First-principles data

tetragonal magnesium metaborate (MgB₂O₄) (I-4) by HSE06 → calculated E_g 8.6 eV
Be6SnTe8 (P-42m) by HSE06 → calculated E_g 0.9 eV
tetragonal Ba₈SrO₉ (I4/mmm) by HSE06 → calculated E_g 3.4 eV
orthorhombic Cs₂PbSi (Ibca) by HSE06 → calculated E_g 1.1 eV